Simulation summary

triclinic C4H5N3O2 (P1), at 3 GPa
functional: HSE12
calculated smallest direct gap: 3.413 eV

monoclinic CrP4Ti3 (P2/m)
functional: r2SCAN
remark: not the ground state
net moment: 0.42 μB/atom

tetragonal FeH4Na2 (I4/mmm)
functional: rMS-RPBEl
remark: doubtful: the cell isn't fully relaxed
net moment: 0.00 μB/atom

beta-O (R-3m)
functional: rev-vdW-DF2
net moment: 1.00 μB/atom

Co2NiIn3 (I4/mmm), I4/mmm order with 56% unlike pairs
functional: MS1
remark: doubtful: it includes the strain energy of another functional's geometry
energy of formation: -0.02 eV/atom

monoclinic CrMg2O6Sc (C2/m)
functional: HSE06
net moment: 0.10 μB/atom

Ru2Pt2Ni5 (C2/m)
functional: PBEsol
net moment: 0.14 μB/atom

tetragonal ClCsOTl2 (P4/mbm)
functional: LDA
density of states within about 0.4 eV of the Fermi level: 0.124 states/eV per atom
highest zone-centre vibration of the computed cell: 242.2 cm⁻¹

tetragonal Ga3MoZr4 (I4/mcm), at 4 GPa
functional: HSE06
calculated band gap: 0.00 eV

rhombohedral AgCdNi2Sc4 (R-3m)
functional: PBEsol
lowest optical phonon at the zone centre (negative if imaginary): 42.66 cm⁻¹

hexagonal STi2 (P63/mmc)
functional: HSE06
energy of formation: -1.10 eV/atom

rhombohedral STeZn2 (R3m)
functional: PBEsol
volume: 23.4 Å³/atom

tetragonal CuPtW6 (P4/mmm)
functional: r2SCAN
energy of formation: 0.18 eV/atom

triclinic Co6Fe4Pd5Pt (P-1)
functional: SevenNet-l3i5 (machine-learned potential)
energy of formation: 0.09 eV/atom

orthorhombic AlFe14Sn (Cmmm), -2% biaxial strain in the (010) plane
functional: r2SCAN
net moment: 2.28 μB/atom

tetragonal CsNa2Se4V (I-42m)
functional: PBEsol+DMFT
largest lasting moment of a d shell in the paramagnet: 0.035 μB
largest instantaneous moment of a d shell: 1.718 μB